According to LAK on r2SCAN geometries, an In atom (with a share of the trapped electrons; neighbours O at 2.10, 2.15, 2.20 and 2.30 Å; nearest metal In at 2.84 Å; 2.21 Å from the defect) at an O vacancy holding one H (charge -1; as H on metal; the missing O was bonded to 1 In, 1 Ga and 1 Zn; nearest metals Zn at 1.9 Å, Ga at 1.9 Å, In at 2.2 Å, Ga at 3.2 Å and In at 3.7 Å) in amorphous oxide with a metal composition of In:Ga:Zn = 3:2:1 (remark: such values missed their lab check, which had only other elements; a learned potential made the glass; metals trap two of the electrons, and in HSE06 such forms are almost never as stable as charge +1) has a quadrupole coupling C_Q of ¹¹⁵In of -318 MHz and a field-gradient asymmetry η of 0.82. According to HSE06 on r2SCAN geometries, an In atom (neighbours O at 2.06, 2.11, 2.15, 2.37 and 2.57 Å; H at 1.85 Å; nearest metal Ga at 3.28 Å; 1.85 Å from the defect) at interstitial H (charge -1; as H on metal; nearest metals In at 1.9 Å, In at 1.9 Å, Ga at 2.6 Å, In at 3.2 Å and Ga at 3.3 Å) in non-crystalline In-Ga oxide of metal composition In:Ga = 2:1 (remark: such values missed their lab check, which had only other elements; a learned potential made the glass; usually not the lowest form at this charge; includes a lasting rearrangement of the glass) has a quadrupole coupling C_Q of ¹¹⁵In of 294 MHz and a field-gradient asymmetry η of 0.75. According to r²SCAN, an In atom (with a share of the trapped electrons; neighbours O at 2.11, 2.15 and 2.17 Å; nearest metal In at 2.71 Å; 2.01 Å from the defect) at an O vacancy with one H 3.7 Å away (charge -1; as H on metal; the missing O was bonded to 2 In and 1 Ga; the metals nearest to the vacant site are In at 2.0 Å, In at 2.0 Å, In at 3.4 Å, In at 3.4 Å and In at 3.5 Å) in non-crystalline In-Ga oxide of metal composition In:Ga = 3:1 (remark: such values missed their lab check, which had only other elements; a learned potential made the glass; metals trap two of the electrons, and in HSE06 such forms are almost never as stable as charge +1) has a quadrupole coupling C_Q of ¹¹⁵In of -471 MHz and a field-gradient asymmetry η of 0.06. According to HSE06 on r2SCAN geometries, an In atom (bonded to 5 O; 2.66 Å from the defect) at an O vacancy (charge +2; the missing O was bonded to 4 In; nearest metals In at 2.5 Å, In at 2.5 Å, In at 2.5 Å, In at 2.7 Å and In at 3.5 Å) in amorphous form of In₂O₃ (remark: such values missed their lab check, which had only other elements; a learned potential made the glass; the sign means little, as η is near 1) has a quadrupole coupling C_Q of ¹¹⁵In of -283 MHz.